Calculated properties

[WC] Ca₂GaTaO₆ [I4/m] (remark: doubtful: it includes the strain energy of another functional's geometry): formation energy = -2.81 eV/atom
[PET-OMAD-S (machine-learned potential)] Rb3KCa2Pb2 [Pm]: formation energy = -0.08 eV/atom
[DFT-r2SCAN] AgAlSiTe₄ [I4̄]: formation energy = -0.29 eV/atom
[DFT-PBEsol] USb₂ [P4/nmm]: formation energy = -0.20 eV/atom [measured: formation enthalpy = -173.6 kJ/mol (298.15 K, direct reaction calorimetry)]
[DFT-r2SCAN] Y₃Pt₄As₄ [Immm]: formation energy = -1.11 eV/atom
[MACE-MPA-0 (machine-learned potential)] SnBi₂HfO₆ [R3]: formation energy = -1.97 eV/atom
[DFT-r2SCAN] Na₅HCl₄ [I4/mmm]: formation energy = -1.71 eV/atom
[MACE-MPA-0 (machine-learned potential)] Sn₂In₂Te₅ [P3̄m1], P3̄m1 ordering, 0% unlike pairs (remark: doubtful: it includes the strain energy of another functional's geometry): formation energy = -0.29 eV/atom
[DFT (LDA)] Mg₂CuScS₄ [I4̄2m] (remark: doubtful: it includes the strain energy of another functional's geometry): formation energy = -1.35 eV/atom
[DFT-PBEsol] Ba6Ni5O15 [R32]: formation energy = -1.84 eV/atom
[DFT (LDA)] Sc₃Ga [Immm] (remark: doubtful: it includes the strain energy of another functional's geometry): formation energy = -0.34 eV/atom
[DFT-r2SCAN] Cs₂Rb₂KCuAs₂ [R3̄m]: formation energy = -0.42 eV/atom